DFT results

Within DFT (r2SCAN), Au5 Zn3 [Immm] is found to have an imaginary part of the interband dielectric function at 0.5 eV of 97, an imaginary part of the interband dielectric function at 0.75 eV of 38, an imaginary part of the interband dielectric function at 1 eV of 19, an imaginary part of the interband dielectric function at 1.25 eV of 11, an imaginary part of the interband dielectric function at 1.5 eV of 6.5 and an imaginary part of the interband dielectric function at 2 eV of 8.0.